Crystal & Case & Functional & Remark & Segregation energy from an interstitial site in bulk RuAl (negative if bound) (most stable site) [eV] \\
\hline
Σ5 (310)[001] symmetric tilt grain boundary in CsCl-type RuAl containing interstitial N & area per solute atom of 0.84 nm² & DFT-PBEsol & not checked against measurements & -0.68 \\